[DFT-r2SCAN] Fr3EuF6 (space group R-3m): sizes of spin moments (with spin-orbit coupling, Eu) = 5.85 μB, net spin moment (with spin-orbit coupling) = 5.97 μB per formula unit
[r2SCAN+rVV10] U₂CrBa₃S₉ (space group #164): sizes of spin moments (with spin-orbit coupling, Cr) = 2.65 μB, sizes of spin moments (with spin-orbit coupling, U) = 1.33 μB, net spin moment (with spin-orbit coupling) = 5.79 μB per formula unit
[DFT-r2SCAN] FeWV (space group #129): sizes of spin moments (with spin-orbit coupling, V) = 0.96 μB, sizes of spin moments (with spin-orbit coupling, W) = 0.16 μB, sizes of spin moments (with spin-orbit coupling, Fe) = 2.69 μB, net spin moment (with spin-orbit coupling) = 1.67 μB per formula unit
[r2SCAN+U] CaLaFeSnO6 (space group Pc): sizes of spin moments (with spin-orbit coupling, Fe) = 4.01 μB
[r2SCAN+U] MoHfPaO₆ (space group #163): sizes of spin moments (with spin-orbit coupling, Mo) = 1.86 μB
[r2SCAN+U] Cs2TlFeO4 (space group I-4): sizes of spin moments (with spin-orbit coupling, Fe) = 3.73 μB
[r2SCAN+rVV10] Np₃MnRb₂S₈ (space group #160): sizes of spin moments (with spin-orbit coupling, Mn) = 4.39 μB, sizes of spin moments (with spin-orbit coupling, Np) = 2.75 μB
[DFT-r2SCAN] PtNiFeMo (space group #119): sizes of spin moments (with spin-orbit coupling, Mo) = 0.45 μB, sizes of spin moments (with spin-orbit coupling, Fe) = 2.83 μB, sizes of spin moments (with spin-orbit coupling, Ni) = 0.29 μB, net spin moment (with spin-orbit coupling) = 2.45 μB per formula unit